Simulation summary

At the DLPNO-CCSD(T)/CBS//B3LYP-D4 plus ωB97M-V/SMD solvation level, Si–Si bond oxidation by H2O2 in the presence of NH3 in water (SiH2F-SiH3 cluster model of Si) (stepwise oxidation by 1 molar preassociated etchant with 3 added explicit waters) (remark: this method missed its lab check) shows a Gibbs energy of the reactant complex relative to the separated reactants (25 °C) of 27.0 kJ/mol, a Gibbs energy of the first transition state relative to the separated reactants (Si-O forms and 2 H transfers, 25 °C) of 44.2 kJ/mol, a Gibbs energy of the intermediate relative to the separated reactants (adduct, 25 °C) of 6.9 kJ/mol, a Gibbs energy of the second transition state relative to the separated reactants (Si-O forms, Si-Si breaks, O-O breaks and H transfer, 25 °C) of 27.6 kJ/mol and a Gibbs energy of the product complex relative to the separated reactants (25 °C) of -529.4 kJ/mol.